* (111) surface of iridium with 25% of its fcc hollows occupied by oxygen in a 2×2 superstructure, Cl atom (bonded to Al) of intact adsorbed AlMeCl2, 0.98 nm⁻² coverage: RPBE ΔSCF on r2SCAN+rVV10 geometries (remark: not checked against measurements; at best metastable, as a reacted form is lower) core-level Cl 2p3/2 binding-energy shift (relative to Cl bonded to Al in gaseous AlMeCl2, after adding the adsorbate-free surface's work function) -2.22 eV
* adsorbate-free W(110), Cl atom (bonded to Al, and to W of the surface; one of 2 alike) of intact adsorbed AlCl3, 0.88 nm⁻² coverage: RPBE ΔSCF on r2SCAN+rVV10 geometries (remark: not checked against measurements; at best metastable, as a reacted form is lower) core-level Cl 2p3/2 binding-energy shift (relative to Cl bonded to Al in gaseous AlCl3, after adding the adsorbate-free surface's work function) -2.64 eV
* F-terminated amorphous HfO$_2$ (6.7 F nm⁻²), Cl atom (in ClF; bonded to F) of reacted ClF3 (split into ClF2 (on Hf) and F (on Hf)), 0.84 nm⁻² coverage: HSE06 ΔSCF on r2SCAN+rVV10 geometries (remark: not checked against measurements; one small patch, and a learned potential made the glass; the surface is metastable, as it has a lower form; other products may be lower; less sure, as electrons probably drifted into a level that the hole pulls down) core-level Cl 2p3/2 binding-energy shift (relative to Cl bonded to 3 F in gaseous ClF3) -6.52 eV
* AlN(10-10) fully covered with Al-OH and N-H groups (one OH per top Al, one H per top N), Cl atom (bonded to Zr; one of 4 alike) of intact adsorbed ZrCl4, 1.08 nm⁻² coverage: HSE06 ΔSCF on r2SCAN+rVV10 geometries (remark: not checked against measurements; the surface is metastable, as it has a lower form) core-level Cl 2p3/2 binding-energy shift (relative to Cl bonded to Zr in gaseous ZrCl4) -2.82 eV